Simulation summary

Calculations on YAlO3 (R32) (at 2 GPa) with GGA-PBEsol yield a calculated band gap Eg of 4.2 eV.

With GW (G0W0 from PBE), we obtain for antifluorite Mg2C (-1.2% uniaxial strain along [001]) a calculated band gap Eg of 1.2 eV.

With r²SCAN, we obtain for hexagonal CdSe (+3% uniaxial strain along [0001]) (remark: without LO-TO splitting) a highest phonon wavenumber at q = 0 (without LO–TO splitting) of 177 cm⁻¹.

With DFT-LDA, we obtain for a nanosheet of PtO2 (+1.6% biaxial strain in its plane) (remark: without LO-TO splitting) a highest phonon wavenumber at q = 0 (without LO–TO splitting) of 571 cm⁻¹.